Calculated properties

AM05 run on Ag3PO4 (P-43n) finished: computed band gap = 0.1 eV